Computed values

[r²SCAN+rVV10] Hf0.5Zr0.5O2, tetragonal, S.G. P42/nmc, cation sites 6.25% La and 6.25% Ta, clamped to the polar phase's (001) plane at -2% biaxial strain, in its own lowest orientation, one quasi-random Hf14Zr14La2Ta2O64 cell: mean Bader charge of Zr = 2.69 e
[r²SCAN+rVV10] antipolar orthorhombic (Pbca) ZrO2 with N on 1.56% of the anion sites and Cl on 1.56% of the anion sites, stress-free, Zr32O62NCl cell: mean Bader charge of Zr = 2.68 e, mean Bader charge of O = -1.34 e, mean Bader charge of N = -1.65 e, mean Bader charge of Cl = -0.70 e